Simulation summary

r2SCAN+rVV10 run on amorphous Ta2O5 surface with an OH density of 4.7 nm⁻², reaction [C5H7O2]* + Ru(EtCp)2 → EtCp* + [C5H7O2]Ru(EtCp)* (Ru(EtCp)2 = bis(ethylcyclopentadienyl)ruthenium) at a full inhibitor layer of acetylacetone (enol) (bound by Hacac + OH* → C5H7O2* + H2O; 3.1 per nm²), in-plane cell area 1.27 nm² (remark: not checked against measurements; one patch of a glass that a learned potential made; the slab has a lower form) finished: energy of the adsorbed products relative to the separated reactants = 2.46 eV